DFT results

## RbTlSb2Te4 [#166]
r2SCAN+rVV10 results
low-frequency dielectric constant: 83.1

## RaHfS3 [#140]
r2SCAN meta-GGA results
remark: without LO-TO splitting
ω_max(Γ): 444 cm^-1

## rock-salt LaP [Fm-3m]
r2SCAN, averaged at 300 K results
⟨mh*⟩: 0.379 m₀

## LiMnBr4 [#14]
r2SCAN+U results
density: 4.10 g/cm³
ΔE vs. competing phases: 86 meV/atom

## LiGe [#88]
r2SCAN meta-GGA results
net magnetic moment μ: 0.00 μB/atom

## Ho2ZnTiO6 [#11]
r2SCAN meta-GGA results
V/N: 11.2 Å^3/atom

## Na2Nb2O5F2 [#109]
r2SCAN meta-GGA results
V/N: 13.1 Å^3/atom

## LaCuSb2 [#129]
r2SCAN meta-GGA results
net magnetic moment μ: 0.00 μB/atom

## Na4Al3Ti3O12Cl [#218]
r2SCAN meta-GGA results
net magnetic moment μ: 0.00 μB/atom

## Na2CaHg [#99]
r2SCAN+rVV10 results
photon-energy span of the hyperbolic band: 0.00 eV
C*: 7
CIE L*: 91
CIE a*: -1
CIE 1976 colour parameter b*: 7
lowest plasma energy ħω_p over all polarisations: 4.37 eV

## CsBr2Cl [#160]
HSE06 hybrid DFT results
theoretical minimum direct band gap: 3.55 eV

## YOBr2 [#12]
r2SCAN+rVV10 results
net magnetic moment μ: 0.00 μB/atom